First-principles data

| Compound | Symmetry | Functional | Result | expt. |
|---|---|---|---|---|
| CoFeGa | P3̄m1 | r2SCAN | V/N 12.0 Å³/atom | - |
| NaCl-type DyP | - | r2SCAN | formation energy per atom -1.88 eV/atom | - |
| chalcopyrite AgGaTe₂ | - | HSEsol | calculated smallest valence-to-conduction band separation at the same k-point 1.21 eV; density 6.05 g cm⁻³; decomposition energy ΔEd (compound minus competing phases) -54 meV per atom | band gap = 1.32 eV (chalcopyrite, 298 K, direct), density = 6.05 g/cm³ (chalcopyrite, X-ray) |
| AlCMn₂ | P6₃/mmc | PBEsol+DMFT at 600 K with a fixed double counting | magnetic-ion share of the DMFT DOS at the gap edge where that share is smaller (0 if gapless or if a wide band sets the gap) 0.00 % | - |